First-principles data

Task: estimate the SG4 result for BaSrRhGe in R3m (remark: doubtful).
Answer: ⟨vF⟩ 2.076 10⁵ m/s

Q: What does MS1 give for B2 MnPd (-3% (111) biaxial strain) (remark: not the ground state; doubtful)?
A: The ⟨vF⟩ is 5.649 10⁵ m/s.

Task: estimate the r²SCAN result for BaSn in Cmcm.
Answer: ⟨vF⟩ 3.250 10⁵ m/s and ΔE relative to P63/mmc -232.4 meV/atom

Task: estimate the GGA-PBEsol result for MgSc2Fe in No. 123 (remark: doubtful).
Answer: ⟨vF⟩ 3.242 10⁵ m/s

Task: estimate the rSCAN result for TiNi2Pt in No. 123 (+3% (001) biaxial strain).
Answer: ⟨vF⟩ 1.744 10⁵ m/s

Q: What does MS1 give for Ni3Fe in No. 139 (keeping the Ni3Al lattice)?
A: The ⟨vF⟩ is 3.231 10⁵ m/s, the spin polarisation near the Fermi level is -59.90 % and the largest atomic spin magnetic moment is 3.052 μB.
Experimentally, unstrained Fe0.25Ni0.75 (Pm-3m) has an ordered moment of 3.1 μB (single crystal, for Fe, 300 K, atomically ordered, neutron scattering).

Q: What does AM05 give for ZnIn2 in No. 225 (remark: doubtful)?
A: The ⟨vF⟩ is 13.64 10⁵ m/s.

Q: What does HSE06+D3(BJ) give for AsSe in P63/mmc (at 4.5 GPa)?
A: The ⟨vF⟩ is 6.513 10⁵ m/s.